1. Mo2Se8TaW (space group P-6m2), (0001)-plane biaxial strain: -0.8%: PBE+D3(BJ) volume per atom 19.9 Å^3/atom
2. wurtzite SiGe (space group P63mc), +3.6% biaxial strain in the (0001) plane: HSE06 calculated lowest direct band-gap energy E_dir 0.437 eV
3. HgS (space group P3221): PBE (remark: doubtful) cell length a 4.461 Å [observed: a = 4.149, c = 9.495 Å (α, cinnabar)]
4. Cd2SSe (space group Pm), -1% strain applied along the [100] axis: PBE effective mass of electrons 0.09 m₀
5. TiVO4 (space group P-421m), +2% uniaxial strain along [110], other dimensions held: PET-OMat-S (machine-learned potential) strain energy 5.514 meV/atom, stress along the uniaxial loading direction (positive for tension) 8.173 GPa
6. NbSi4Ti (space group C2/m), (001)-plane biaxial strain: +1.5%: PBE mean density of states in a window of roughly ±0.4 eV centred on EF 0.425 states/eV per atom
7. FePdSe2Te2 (space group P2/m): PET-OMat-S (machine-learned potential) (remark: doubtful: it relaxed to a cell whose proportions differ from the given one's by over 8%; without LO-TO splitting) highest-frequency Γ mode without LO–TO splitting 253 cm-1
8. FeRu (space group P4/mmm), +1% uniaxial strain along [100]: PBE+D2 (remark: doubtful) volume per atom 11.7 Å^3/atom
9. SiV (space group Cmmm): PET-OMAD-S (machine-learned potential) (remark: without LO-TO splitting) highest-frequency Γ mode without LO–TO splitting 419 cm-1
10. bcc Bi: PBE+D3(BJ) mean density of states in a window of roughly ±0.4 eV centred on EF 0.680 states/eV per atom
11. CdSnO2 (space group P4/nmm): PBE+D3(BJ) effective mass of electrons 0.59 m₀
12. B2NbTa (space group Amm2): PBE mean density of states in a window of roughly ±0.2 eV centred on EF 0.232 states/eV per atom